Calculated properties

Sc2BiSbO6 (R3)
functional: HSEsol
calculated electronic band gap: 4.16 eV

HfNbCS (P-6m2)
functional: TPSS
calculated electronic band gap: 0.00 eV

Ge5Si8C (R3m)
functional: GFN1-xTB (tight binding)
remark: doubtful: so small a gap may close between the k-points
calculated electronic band gap: 0.09 eV

TiZr6Bi (P3)
functional: HSE06
calculated electronic band gap: 0.00 eV

Pd4NiAuIn6 (I4/mmm)
functional: AM05
calculated electronic band gap: 0.00 eV

Ag2BiSbO4 (C2), on the lattice of K2BiSbO4
functional: HSE06
calculated electronic band gap: 2.24 eV

NbCo4Al3 (I4/mmm), +1% biaxial strain in the (001) plane
functional: r2SCAN
calculated electronic band gap: 0.00 eV

C6H6IP (P21/m)
functional: HSE06+D3
calculated electronic band gap: 3.64 eV